PBE0-D3(BJ)/SMD//B3LYP-D4 gives H3O⁺-mediated Si–N hydrolysis in the SiN_x cluster model Si(OH)3-NHSiH3 in aqueous acid (1 extra explicit H2O, 1 M etchant, associative mechanism) (remark: this method missed its lab check; with so few waters the barrier may be far off; ωB97M-V's Si-N barriers are far below those from measured etch rates) an activation free energy at 25 °C (largest rise from the reactants or any earlier minimum) of 25.0 kJ/mol and a log10 of the Eyring rate constant per bond (s⁻¹) at 25 °C and 1 M etchant of 8.4.